Simulation summary

[transition-state theory on ωB97M-V//r2SCAN+rVV10] methylated amorphous SiO2 with 2.8 Si-CH3/nm² and 1.4 OH/nm² (model of SiOCH), Hf(NO3)4 adsorbed, 1.45 nm² supercell (remark: not checked against measurements; one patch of a glass that a learned potential made; the slab may have a lower form): Arrhenius activation energy of molecular desorption (250 °C) = 1.01 eV, log10 of the rate constant of molecular desorption in s⁻¹ (150 °C) = 7.3, log10 of the rate constant of molecular desorption in s⁻¹ (250 °C) = 9.6, log10 of the rate constant of molecular desorption in s⁻¹ (350 °C) = 11.2, log10 of the rate constant of molecular desorption in s⁻¹ (450 °C) = 12.3
[transition-state theory on HSE06-D3(BJ)//r2SCAN+rVV10] NH2/NH-terminated amorphous Si3N4 (4.3 NH2/nm², 4.3 NH/nm²), MoCl5 adsorbed on a full inhibitor layer of acetic acid (bound by AcOH + NH2* → C2H3O2* + NH3; 4.3 per nm²), less one molecule per cell,, 1.16 nm² supercell (remark: not checked against measurements; one patch of a glass that a learned potential made; the slab has a lower form; with estimated vibrations): Arrhenius activation energy of molecular desorption (400 °C) = 1.27 eV, log10 of the rate constant of molecular desorption in s⁻¹ (250 °C) = 6.8, log10 of the rate constant of molecular desorption in s⁻¹ (400 °C) = 9.6, log10 of the rate constant of molecular desorption in s⁻¹ (550 °C) = 11.3
[transition-state theory on optB88-vdW//r2SCAN+rVV10] clean W(110) surface, bis(tert-butylimido)bis(dimethylamido)molybdenum adsorbed on a full inhibitor layer of butanethiol (bound by BuSH → C4H9* + S* + ½ H2; 2.7 per nm²), less one molecule per cell,, 1.48 nm² supercell (remark: not checked against measurements; with estimated vibrations): Arrhenius activation energy of molecular desorption (250 °C) = 1.18 eV, log10 of the rate constant of molecular desorption in s⁻¹ (150 °C) = 5.7, log10 of the rate constant of molecular desorption in s⁻¹ (250 °C) = 8.4, log10 of the rate constant of molecular desorption in s⁻¹ (350 °C) = 10.2
[transition-state theory on rev-vdW-DF2//r2SCAN+rVV10] clean Ru(0001) surface, chlorotrimethylsilane adsorbed, 1.01 nm² supercell (remark: this method missed its lab check on desorption): Arrhenius activation energy of molecular desorption (250 °C) = 0.59 eV, log10 of the rate constant of molecular desorption in s⁻¹ (150 °C) = 8.8, log10 of the rate constant of molecular desorption in s⁻¹ (250 °C) = 10.2, log10 of the rate constant of molecular desorption in s⁻¹ (350 °C) = 11.1, log10 of the rate constant of molecular desorption in s⁻¹ (450 °C) = 11.7
[transition-state theory on r2SCAN+rVV10] bare amorphous Al2O3, methoxo(methyl)bis(methylcyclopentadienyl)hafnium adsorbed, 1.11 nm² cell (remark: one patch of a glass that a learned potential made; the adsorbed molecule has a nearly broken bond): Arrhenius activation energy of molecular desorption (250 °C) = 2.68 eV, log10 of the prefactor of molecular desorption in s⁻¹ (250 °C) = 20.8, log10 of the rate constant of molecular desorption in s⁻¹ (150 °C) = -11.1, log10 of the rate constant of molecular desorption in s⁻¹ (250 °C) = -5.0, log10 of the rate constant of molecular desorption in s⁻¹ (350 °C) = -0.8, log10 of the rate constant of molecular desorption in s⁻¹ (450 °C) = 2.1